Calculated properties

formula	symmetry	system	theory	remark	result
GaAlN2	Pmc21	positive charge carriers (holes)	r²SCAN+SOC	-	Seebeck coefficient at 600 K and a carrier concentration of 1e+18 cm⁻³ 747 uV/K; Seebeck coefficient at 600 K and a carrier concentration of 1e+19 cm⁻³ 549 uV/K; Seebeck coefficient at 600 K and a carrier concentration of 1e+20 cm⁻³ 353 uV/K; Seebeck coefficient at 600 K and a carrier concentration of 1e+21 cm⁻³ 172 uV/K
anatase titanium(IV) oxide	-	positive charge carriers (holes)	HSE06+SOC	-	Seebeck coefficient at 900 K and a carrier concentration of 1e+18 cm⁻³ 848 uV/K; Seebeck coefficient at 900 K and a carrier concentration of 1e+19 cm⁻³ 649 uV/K; Seebeck coefficient at 900 K and a carrier concentration of 1e+20 cm⁻³ 452 uV/K; Seebeck coefficient at 900 K and a carrier concentration of 1e+21 cm⁻³ 261 uV/K
lithium metaplumbate (Li2PbO3)	C2/c	-	r²SCAN	-	highest polar LO phonon frequency 681 cm⁻¹
C12H16AgBF4N4O2	P-4	-	r²SCAN+rVV10	without LO-TO splitting	highest Γ-point phonon frequency 3100 cm⁻¹
BaSrPdO3	Imm2	-	r²SCAN	signs depend on the cell's orientation	nonlinear optical coefficient d32 -15.0 pm/V; nonlinear optical coefficient d31 1.98 pm/V; nonlinear optical coefficient d33 -1.23 pm/V
sodium lutetium sulfide (NaLuS2)	R-3m	conduction electrons	r²SCAN+SOC	-	Seebeck coefficient at 600 K and a carrier concentration of 1e+18 cm⁻³ -626 uV/K; Seebeck coefficient at 600 K and a carrier concentration of 1e+19 cm⁻³ -429 uV/K; Seebeck coefficient at 600 K and a carrier concentration of 1e+20 cm⁻³ -236 uV/K; Seebeck coefficient at 600 K and a carrier concentration of 1e+21 cm⁻³ -84 uV/K
Rb3KTl2Cl6	C2/m	-	r²SCAN+rVV10	-	average vibrational frequency of the rubidium atoms 77 cm⁻¹; average vibrational frequency of the potassium atoms 113 cm⁻¹; average vibrational frequency of the thallium atoms 42 cm⁻¹; average vibrational frequency of the chlorine atoms 115 cm⁻¹
wurtzite-derived Mg2SbN3	Cmc21	positive charge carriers (holes)	HSE06+SOC	-	Seebeck coefficient at 900 K and a carrier concentration of 1e+18 cm⁻³ 758 uV/K; Seebeck coefficient at 900 K and a carrier concentration of 1e+19 cm⁻³ 560 uV/K; Seebeck coefficient at 900 K and a carrier concentration of 1e+20 cm⁻³ 365 uV/K; Seebeck coefficient at 900 K and a carrier concentration of 1e+21 cm⁻³ 195 uV/K
Ba3Zn6Si4TeO20	C2/m	-	r²SCAN	-	cell volume per atom 13.2 Å3/atom
Ba3SiS5	Pnma	conduction electrons	r²SCAN+SOC	-	Seebeck coefficient at 900 K and a carrier concentration of 1e+18 cm⁻³ -721 uV/K; Seebeck coefficient at 900 K and a carrier concentration of 1e+19 cm⁻³ -523 uV/K; Seebeck coefficient at 900 K and a carrier concentration of 1e+20 cm⁻³ -327 uV/K; Seebeck coefficient at 900 K and a carrier concentration of 1e+21 cm⁻³ -140 uV/K
SrGeWO6	P312	positive charge carriers (holes)	HSE06+SOC	-	Seebeck coefficient at 300 K and a carrier concentration of 1e+18 cm⁻³ 791 uV/K; Seebeck coefficient at 300 K and a carrier concentration of 1e+19 cm⁻³ 592 uV/K; Seebeck coefficient at 300 K and a carrier concentration of 1e+20 cm⁻³ 396 uV/K; Seebeck coefficient at 300 K and a carrier concentration of 1e+21 cm⁻³ 208 uV/K
Zn2SiSe4	I-42m	positive charge carriers (holes)	HSE06+SOC	-	Seebeck coefficient at 900 K and a carrier concentration of 1e+18 cm⁻³ 801 uV/K; Seebeck coefficient at 900 K and a carrier concentration of 1e+19 cm⁻³ 602 uV/K; Seebeck coefficient at 900 K and a carrier concentration of 1e+20 cm⁻³ 404 uV/K; Seebeck coefficient at 900 K and a carrier concentration of 1e+21 cm⁻³ 208 uV/K
double perovskite Ba2LuIrO6	-	-	r²SCAN	-	Ir-site μ_spin magnitude (incl. SOC) 0.73 μB; total ms (with SOC) 1.75 μB per formula unit
Nd2MgSnO6	P21/c	T = 300 K	r²SCAN	-	phonon thermal conductivity along the a axis 5.3 W m⁻¹ K⁻¹; lattice thermal conductivity along the b axis 4.6 W m⁻¹ K⁻¹; c-axis phonon thermal conductivity kph 5.2 W m⁻¹ K⁻¹
Mn(dca)2 (MnC4N6)	P42/mnm	-	r²SCAN and HSE06	-	strongest infrared line wavenumber 2246 cm⁻¹; integrated intensity of the strongest infrared absorption band 5489 km/mol; combined IR intensity of all vibrational modes 7750 km/mol; highest polar LO phonon frequency 2342 cm⁻¹
SrAu2F8	I422	-	r²SCAN	signs depend on the cell's orientation	clamped-ion electro-optic coefficient r41 0.00 pm/V
Ba(OH)Br·2H2O	P4/nmm	-	r²SCAN+rVV10	-	average vibrational frequency of the barium atoms 92 cm⁻¹; average vibrational frequency of the oxygen atoms 377 cm⁻¹; average vibrational frequency of the hydrogen atoms 1625 cm⁻¹; average vibrational frequency of the bromine atoms 92 cm⁻¹
Na2ZnCl4	Pnma	-	r²SCAN	-	root mean square displacement (RMSD) of Na along the crystallographic a axis at 298 K 0.182 Å; rms displacement u_rms of Na along [010] at T = 298 K 0.175 Å; rms displacement of Na along c at 298 K 0.169 Å; root mean square displacement (RMSD) of Zn along the crystallographic a axis at 298 K 0.163 Å; rms displacement u_rms of Zn along [010] at T = 298 K 0.163 Å; rms displacement of Zn along c at 298 K 0.130 Å
ZnCoO3	C2/c	at 300 K	r²SCAN+U	-	κL along a in a single 100 nm grain 3.4 W m⁻¹ K⁻¹; single-grain lattice thermal conductivity κl (b axis, 100 nm grain) 5.5 W m⁻¹ K⁻¹; intragrain lattice thermal conductivity along c for a grain size of 100 nm 7.2 W m⁻¹ K⁻¹
Cu2GaAlSe4	I-4	-	r²SCAN	-	vibrational Helmholtz free energy at 50 K 31 meV atom⁻¹; vibrational Helmholtz free energy at 100 K 27 meV atom⁻¹; vibrational Helmholtz free energy at 200 K 7 meV atom⁻¹; vibrational Helmholtz free energy at 298 K -24 meV atom⁻¹; vibrational Helmholtz free energy at 600 K -162 meV atom⁻¹; vibrational Helmholtz free energy at 1000 K -403 meV atom⁻¹
Pr3UO6Cl3	P63/m	T = 300 K	r²SCAN	-	phonon frequency below which 50% of the heat is carried 46 cm⁻¹; phonon frequency below which 90% of the heat is carried 349 cm⁻¹
chondrodite Mg5Si2O8F2	-	conduction electrons	r²SCAN+SOC	-	Seebeck coefficient at 900 K and a carrier concentration of 1e+18 cm⁻³ -533 uV/K; Seebeck coefficient at 900 K and a carrier concentration of 1e+19 cm⁻³ -336 uV/K; Seebeck coefficient at 900 K and a carrier concentration of 1e+20 cm⁻³ -155 uV/K
Ba5Ga4Se10	Fmm2	-	r²SCAN and r²SCAN+rVV10	-	clamped-ion dielectric permittivity ε(∞) 6.19; ionic permittivity 9.23; refractive index 2.49; birefringence magnitude 0.079; normal-incidence reflectance below the band gap 0.182; αe 81.4 Å³ per formula unit
Sr6SnO8	Fm-3m	at 300 K	r²SCAN	-	cubic-to-harmonic force ratio in percent at classical thermal displacements 18; percent of heat-carrying phonon scattering due to four-phonon processes 5; percentage contribution of tunneling to thermal conductivity 6
ErAgW2O8	C2/m	-	r²SCAN	-	root mean square displacement (RMSD) of Ag along the crystallographic a axis at 298 K 0.127 Å; rms displacement u_rms of Ag along [010] at T = 298 K 0.217 Å; rms displacement of Ag along c at 298 K 0.118 Å; root mean square displacement (RMSD) of Er along the crystallographic a axis at 298 K 0.068 Å; rms displacement u_rms of Er along [010] at T = 298 K 0.073 Å; rms displacement of Er along c at 298 K 0.073 Å
Gd2MoO6	C2/c	-	r²SCAN	-	average vibrational frequency of the gadolinium atoms 133 cm⁻¹; average vibrational frequency of the molybdenum atoms 284 cm⁻¹; average vibrational frequency of the oxygen atoms 428 cm⁻¹
BaCaS2	R-3m	T = 600 K	r²SCAN+rVV10	-	phonon frequency below which 50% of the heat is carried 57 cm⁻¹; phonon frequency below which 90% of the heat is carried 162 cm⁻¹
ScPSe2S2	P-1	-	r²SCAN+SOC	-	Seebeck coefficient S of the undoped material in its most conductive direction at 900 K -180 uV/K; intrinsic Seebeck coefficient along the second most conductive axis at 900 K -710 uV/K; Seebeck coeff. (intrinsic, 3rd most conductive direction, 900 K) 593 uV/K
Ag2MgSiSe4	I-42m	electrons	r²SCAN+SOC	-	Seebeck coefficient at 300 K and a carrier concentration of 1e+18 cm⁻³ -270 uV/K; Seebeck coefficient at 300 K and a carrier concentration of 1e+19 cm⁻³ -105 uV/K; Seebeck coefficient at 300 K and a carrier concentration of 1e+20 cm⁻³ -28 uV/K
Ta2CrB2	P4/mbm	-	r²SCAN	-	highest phonon energy ħω_max 86 meV
MnIn2TiO6	R3	-	r²SCAN+U	-	rms displacement of Mn along c at 298 K 0.086 Å; u_rms of Mn perpendicular to c at 298 K 0.074 Å; rms displacement of In along c at 298 K 0.072 Å; u_rms of In perpendicular to c at 298 K 0.065 Å; rms displacement of Ti along c at 298 K 0.068 Å; u_rms of Ti perpendicular to c at 298 K 0.065 Å
BaMg2V2O8	R-3	T = 300 K	r²SCAN	-	median mean free path of heat carriers 9.0 nm; thermal-conductivity-weighted median phonon group velocity 2.7 km s⁻¹; median heat-carrier lifetime 4.1 ps